DFT results

Ir(CH₂CHCH₂)₃* -> Ir(CH₂CHCH₂)₂(CH₂CCH₂)* + H* on IrSi(011) with Si termination, in the b < a < c setting | harmonic transition-state theory on RPBE//rev-vdW-DF2 | log10(k_f/s⁻¹) at 200 °C: 0.8 | log10(k_f/s⁻¹) at 300 °C: 3.1 | log10(k_f/s⁻¹) at 400 °C: 4.7 | log10 of the reverse reaction rate per site in s⁻¹ at unit coverages and 300 °C: -1.0 | common logarithm of the reaction probability per molecule striking the surface from the gas at 300 °C: -10.5
O-transfer step from adsorbed CH₂CO to the Cu(111) surface, CH₂CO* → CH₂C* + O* | harmonic transition-state theory on optB88-vdW//rev-vdW-DF2 (remark: the same calculation in rev-vdW-DF2 missed its lab check on barriers) | log10(k_f/s⁻¹) at 200 °C: -2.2 | log10(k_f/s⁻¹) at 300 °C: 0.2 | log10(k_f/s⁻¹) at 400 °C: 1.9 | log10 of the reverse reaction rate per site in s⁻¹ at unit coverages and 300 °C: 6.4 | common logarithm of the reaction probability per molecule striking the surface from the gas at 300 °C: -12.1
the reaction CH2CH* → C2H2* + H* on Mo(111) | harmonic transition-state theory on RPBE//rev-vdW-DF2 | log10(k_f/s⁻¹) at 200 °C: 9.1 | log10(k_f/s⁻¹) at 300 °C: 9.7 | log10(k_f/s⁻¹) at 400 °C: 10.2 | log10 of the reverse reaction rate per site in s⁻¹ at unit coverages and 300 °C: 3.6
reaction Al(CH3CH(CH2)CH3)3* → Al(CH3CH(CH2)CH3)2* + CH3CH(CH2)CH3* on Al-terminated RuAl(100) | harmonic transition-state theory on rev-vdW-DF2 (remark: this method missed its lab check on barriers) | log10(k_f/s⁻¹) at 200 °C: 7.6 | log10(k_f/s⁻¹) at 300 °C: 8.7 | log10(k_f/s⁻¹) at 400 °C: 9.4 | log10 of the reverse reaction rate per site in s⁻¹ at unit coverages and 300 °C: 6.9 | common logarithm of the reaction probability per molecule striking the surface from the gas at 300 °C: 0.0
the reaction Ru(EtCp)(dmpd)* → Ru(dmpd)* + (EtCp)* on Ru(0001) precovered with 3.8 NH per nm², 1.59 nm² cell, dmpd: 2,4-dimethylpentadienyl | harmonic transition-state theory on r2SCAN+rVV10//rev-vdW-DF2 (remark: the same calculation in rev-vdW-DF2 missed its lab check on clean surfaces' barriers; the saddle is mainly another motion than the bond's breaking; may be too fast, as any rise to the separated fragments isn't counted) | log10(k_f/s⁻¹) at 200 °C: 1.2 | log10(k_f/s⁻¹) at 300 °C: 3.3 | log10(k_f/s⁻¹) at 400 °C: 4.8
Rh(211): cyclo[CCCH₂CHCHCHCH₂CH]* → cyclo[CCCH₂CHCHCCH₂CH]* + H* | harmonic transition-state theory on RPBE//rev-vdW-DF2 | log10(k_f/s⁻¹) at 200 °C: 0.1 | log10(k_f/s⁻¹) at 300 °C: 2.3 | log10(k_f/s⁻¹) at 400 °C: 3.9 | log10 of the reverse reaction rate per site in s⁻¹ at unit coverages and 300 °C: 7.2
elementary step Mo((CH₃)₃CNH)(NH₃)* → Mo(NH₃)* + (CH₃)₃CNH* over β-Mo₂N(001) with mixed Mo/N termination | harmonic transition-state theory on optB88-vdW//rev-vdW-DF2 (remark: the same calculation in rev-vdW-DF2 missed its lab check on barriers) | log10(k_f/s⁻¹) at 200 °C: 5.7 | log10(k_f/s⁻¹) at 300 °C: 7.1 | log10(k_f/s⁻¹) at 400 °C: 8.1 | log10 of the reverse reaction rate per site in s⁻¹ at unit coverages and 300 °C: 9.3
reaction TaCl* → Ta* + Cl* on N-terminated ε-TaN(10-11) | harmonic transition-state theory on RPBE//rev-vdW-DF2 | log10(k_f/s⁻¹) at 200 °C: 2.5 | log10(k_f/s⁻¹) at 300 °C: 4.2 | log10(k_f/s⁻¹) at 400 °C: 5.4 | log10 of the reverse reaction rate per site in s⁻¹ at unit coverages and 300 °C: 11.3
B2* dissociation to 2 B* on Ir(211) | harmonic transition-state theory on rev-vdW-DF2 (remark: this method missed its lab check on barriers; the saddle has no imaginary mode on a rigid slab; the barrier may be too low, as DFT didn't follow the whole path) | log10(k_f/s⁻¹) at 200 °C: 10.4 | log10(k_f/s⁻¹) at 300 °C: 10.8 | log10(k_f/s⁻¹) at 400 °C: 11.1 | log10 of the reverse reaction rate per site in s⁻¹ at unit coverages and 300 °C: 0.6
the reaction SiO* → O* + Si* on Al/Ni-terminated NiAl(110) | harmonic transition-state theory on r2SCAN+rVV10//rev-vdW-DF2 (remark: the same calculation in rev-vdW-DF2 missed its lab check on barriers) | log10(k_f/s⁻¹) at 200 °C: 6.5 | log10(k_f/s⁻¹) at 300 °C: 7.6 | log10(k_f/s⁻¹) at 400 °C: 8.3 | log10 of the reverse reaction rate per site in s⁻¹ at unit coverages and 300 °C: 8.9 | common logarithm of the reaction probability per molecule striking the surface from the gas at 300 °C: 0.0
CH₃C(ads) → CH₂C(ads) + H(ads) on Si-terminated tetragonal MoSi₂(112) | harmonic transition-state theory on RPBE//rev-vdW-DF2 | log10(k_f/s⁻¹) at 200 °C: 0.1 | log10(k_f/s⁻¹) at 300 °C: 2.3 | log10(k_f/s⁻¹) at 400 °C: 3.9
loss of one I atom from adsorbed SiBrI to the surface, forming SiBr* and I*, on Si-terminated NbSi₂(101̄2) | harmonic transition-state theory on rev-vdW-DF2 (remark: this method missed its lab check on barriers; the saddle has no imaginary mode on a rigid slab; the surface itself rearranges) | log10(k_f/s⁻¹) at 200 °C: 12.8 | log10(k_f/s⁻¹) at 300 °C: 12.7 | log10(k_f/s⁻¹) at 400 °C: 12.6 | log10 of the reverse reaction rate per site in s⁻¹ at unit coverages and 300 °C: 4.2